| Formula | Symmetry | Case | Method | Remark | Result |
|---|---|---|---|---|---|
| perovskite BaZrS3 | - | - | r2SCAN with spin–orbit coupling | The undoped crystal's own electrons and holes change the coefficient by 10 μV/K or more up to 10¹⁸ per cm³ at 900 K, and the second set's often at heavier doping and lower temperature too. Those values hang on the gap, and on giving electrons and holes the same relaxation time. r2SCAN usually makes a gap too narrow. HSE06 gives these bands a gap of 1.75 eV | Seebeck coefficient at zero doping and 900 K with 1/τ(E) ∝ DOS(E) -742 μV K⁻¹ |
| Ge2OF4 | Cc | holes | r2SCAN with spin–orbit coupling | The holes are so heavy that they may hop rather than move in bands, which the calculation assumes | 300 K Seebeck coefficient when doped to 1e+18 carriers per cubic centimeter 711 μV K⁻¹; 300 K Seebeck coefficient when doped to 1e+19 carriers per cubic centimeter 512 μV K⁻¹; 300 K Seebeck coefficient when doped to 1e+20 carriers per cubic centimeter 315 μV K⁻¹; 300 K Seebeck coefficient when doped to 1e+21 carriers per cubic centimeter 133 μV K⁻¹ |